First-principles data

ordered Ge₀.₅Si₀.₅O₂ in P2₁, No. 4, (001)-oriented surface, 7.0 Å thick film by MACE-MPA-0 (machine-learned potential) -> surface energy 1.41 J/m2
alpha-quartz SiO2 in P3221, (0001) surface, 7.3 Å film by GGA-PBE (remark: doubtful: it includes the strain energy of another functional's geometry) -> surface energy 2.20 J/m2 [measured: SiO2 (quartz, P3121): mean surface energy = 0.78 J/m² (powder)]
CuPt-ordered Ga2AsSb in R3m, (11-20) surface, 6.2 Å film by GGA-PBEsol -> surface energy 0.61 J/m2
ordered Ga₀.₅Al₀.₅As₀.₅Sb₀.₅ in P3m1, No. 156, (112̄0)-oriented surface, 8.4 Å thick film by r²SCAN (remark: doubtful: it includes the strain energy of another functional's geometry) -> surface energy 0.51 J/m2
Li3Al2 in R-3m, (0001) surface, 9.4 Å film by LDA (remark: doubtful: it includes the strain energy of another functional's geometry) -> surface energy 2.05 J/m2
PtPdGe₂ in P2₁/m, No. 11, (010)-oriented surface, 3.6 Å thick film by PET-OMat-S (machine-learned potential) -> surface energy 0.68 J/m2
ZnTi₄As₄Se in I4/mmm, No. 139, (001)-oriented surface, 5.1 Å thick film by SevenNet-l3i5 (machine-learned potential) -> surface energy 0.39 J/m2
NiB in Cmcm, (001) surface, 7.4 Å film by GGA-PBEsol -> surface energy 2.84 J/m2
orthorhombic MgSiN₂ in Pna2₁, No. 33, (100)-oriented surface, 13.2 Å thick film by PET-OMat-S (machine-learned potential) -> surface energy 1.86 J/m2
MgTe in P6₄22, No. 181, (101̄0)-oriented surface, 14.2 Å thick film by PET-OMAD-S (machine-learned potential) -> surface energy 0.37 J/m2
TiVSi₄ in F222, No. 22, (110)-oriented surface, 6.1 Å thick film by revPBE (remark: doubtful: it includes the strain energy of another functional's geometry) -> surface energy 2.21 J/m2
MgSiO3 in C2/m, (001) surface, 11.1 Å film by MACE-MPA-0 (machine-learned potential) -> surface energy 1.38 J/m2
TiAl in P-6m2, (11-20) surface, 7.1 Å film by MEAM (force field) -> surface energy 1.77 J/m2
ordered Hg₀.₅Zn₀.₅Se₀.₅Te₀.₅ in P3m1, No. 156, (112̄0)-oriented surface, 4.3 Å thick film by vdW-DF-cx (remark: doubtful: it includes the strain energy of another functional's geometry) -> surface energy 0.28 J/m2
Hf₃AlN in Cmcm, No. 63, (110)-oriented surface, 6.3 Å thick film by MACE-MPA-0 (machine-learned potential) -> surface energy 2.01 J/m2
ZnSnO₃ in C2/m, No. 12, (001)-oriented surface, 5.9 Å thick film by SevenNet-0 (machine-learned potential) -> surface energy 0.58 J/m2
Ga-I, (010)-oriented surface, 15.3 Å thick film by LDA -> surface energy 1.19 J/m2 [measured: Ga (Cmce): mean surface energy = 0.767 J/m² (283 to 293 K)]
NiCuAl in Imm2, No. 44, (100)-oriented surface, 6.9 Å thick film by GGA-PBEsol (remark: doubtful: it includes the strain energy of another functional's geometry) -> surface energy 2.14 J/m2
zinc-blende CdSe in F4̄3m, No. 216, (110)-oriented surface, 6.6 Å thick film by MACE-MPA-0+D3(BJ) (machine-learned potential) -> surface energy 0.46 J/m2
Ag₂PdSn in Pmmn, No. 59, (100)-oriented surface, 4.7 Å thick film by PET-OMAD-S (machine-learned potential) -> surface energy 0.89 J/m2
CsCl-type CoAl, (110)-oriented surface, 9.9 Å thick film by r²SCAN (remark: doubtful: it includes the strain energy of another functional's geometry) -> surface energy 2.44 J/m2
W6C5 in C2/m, (110) surface, 4.4 Å film by GGA-PBE (remark: doubtful: it includes the strain energy of another functional's geometry) -> surface energy 2.51 J/m2
Fe₂O₃ in R3̄c, No. 167, (0001)-oriented surface, 4.4 Å thick film by MACE-MPA-0 (machine-learned potential) -> surface energy 0.91 J/m2 [measured: Fe2O3 (haematite, R-3c): mean surface energy = 1.357 J/m² (surface free energy in vacuo)]
MoGe₂ in Pnma, No. 62, (010)-oriented surface, 5.2 Å thick film by PET-MAD-S 1.6 (machine-learned potential) -> surface energy 1.83 J/m2
Sr₂N in R3̄m, No. 166, (112̄0)-oriented surface, 9.5 Å thick film by GGA-PBE (remark: doubtful: it includes the strain energy of another functional's geometry) -> surface energy 0.60 J/m2
hexagonal NiSe, (101̄0)-oriented surface, 6.3 Å thick film by GGA-PBEsol -> surface energy 0.58 J/m2
IrInBi in F4̄3m, No. 216, (110)-oriented surface, 4.6 Å thick film by LDA -> surface energy 0.94 J/m2
beta-Ge3N4 in P63/m, (0001) surface, 7.7 Å film by PBE+D3(BJ) (remark: doubtful: it includes the strain energy of another functional's geometry) -> surface energy 2.21 J/m2
zinc-blende GaN in F-43m, (110) surface, 14.6 Å film by PET-OMat-S (machine-learned potential) -> surface energy 1.74 J/m2
ordered GaP₀.₆As₀.₄ in I4̄m2, No. 119, (100)-oriented surface, 5.9 Å thick film by MACE-MPA-0+D3(BJ) (machine-learned potential) -> surface energy 0.93 J/m2
ordered Cd₀.₅Hg₀.₅Se₀.₅Te₀.₅ in P3m1, No. 156, (112̄0)-oriented surface, 6.8 Å thick film by PBEsol+D3(BJ) (remark: doubtful: it includes the strain energy of another functional's geometry) -> surface energy 0.46 J/m2
In₂CTe in R3m, No. 160, (112̄0)-oriented surface, 7.9 Å thick film by WC (remark: doubtful: it includes the strain energy of another functional's geometry) -> surface energy 0.54 J/m2